| Crystal | Case | Method | Remark | Result |
|---|---|---|---|---|
| α-cristobalite SiO2(101) with 4.9 Cl per nm² | etch step (*O)3SiCl + HF(g) → (*O)3SiF + HCl(g) (HF replacing Cl), 1.63 nm² cell | HSE06-D3(BJ)//r²SCAN+rVV10 with a ωB97M-V cluster correction | r2SCAN+rVV10 missed its lab check on barriers | reaction barrier measured from the adsorbed initial state 1.40 eV; transition-state energy relative to the separated reactants 1.23 eV; ΔE‡_rev (adsorbed products → TS) 1.92 eV; effective activation energy E_a,eff (largest rise from any state to any subsequent state, desorption included) 1.40 eV |
| stepped H-covered Si(001)-(2×1) with SB steps of the nonrebonded type | reaction Ge2H6(g) + H* → GeH3* + GeH4(g) (exchange with a surface group; the molecule's Ge atom gives one of its own H atoms to the leaving group, and takes the surface's) at a surface Si atom at a step's edge, periodic surface cell, 4.73 nm² | HSE06-D3(BJ)//r²SCAN+rVV10 | not checked against measurements | activation energy with respect to the adsorbed reactant 1.58 eV; transition-state energy relative to the separated reactants 1.11 eV; ΔE‡_rev (adsorbed products) 1.54 eV; E_a,overall incl. desorption (largest energy increase from any state to a later one) 1.58 eV |